1T-NbTe2, Te-site Bi, 25% Bi by optB88-vdW -> N(E) within ~0.4 eV of E_F 0.665 states/eV per atom
Au2Ga2Sn (P63/mmc), (0001) surface, 6.4 Å film by DFT (r2SCAN) -> computed band-gap energy 0.00 eV
Ni2B (I4/mcm), Fe substituting for Ni, 1 in 16 by DFT (r2SCAN) -> N(E) within ~0.4 eV of E_F 0.607 states/eV per atom, DOS spin polarization near E_F -11.34 %, total magnetization of the cell 3.472 μ_B, max. atomic spin moment m_s 2.615 μ_B
(11-20) hexagonal Sr2Au2PAs surface (P-6m2, #187), 8.8 Å film by DFT (r2SCAN) -> mean nearest-neighbor separation 2.665 Å, separation of the film's two opposite outermost atomic planes 7.143 Å, minimum interatomic distance 2.391 Å
tetragonal RuIr6Ga (P4/mmm, #123), neutral Ru-site vacancy, 32-atom cell by hybrid DFT (HSE06) -> N(E) within ~0.4 eV of E_F 0.641 states/eV per atom
monoclinic CuIn4 (C2/m, #12), neutral interstitial C atom, 30-atom cell by HSE12s -> N(E) within ~0.4 eV of E_F 0.331 states/eV per atom
tetragonal Ta2TiO6 (P42/mnm, #136) by r2SCAN+rVV10 (remark: doubtful: it includes the strain energy of another functional's geometry) -> heat of formation -3.09 eV per atom
(001) cubic Nb4SnSe8 surface (F-43m, #216), 5.3 Å film by DFT-PBEsol -> surface energy σ 0.41 J m-2
monoclinic Pd2TeSeO6 (Cm, #8) by rVV10 -> volume per atom 15.1 A^3/atom
trigonal NaSrRhF6 (P312, #149), neutral interstitial Cu atom, 27-atom cell by hybrid DFT (HSE06) -> maximum displacement of a host atom from its unrelaxed position 1.118 Å
trigonal FeCo7Pd4 (P3m1, #156) by OFR2 (remark: doubtful: it includes the strain energy of another functional's geometry) -> heat of formation 0.08 eV per atom
Cu2SiSSe2 (Cmc21), (100) surface, 17.0 Å film by DFT-PBEsol -> surface energy σ 0.17 J m-2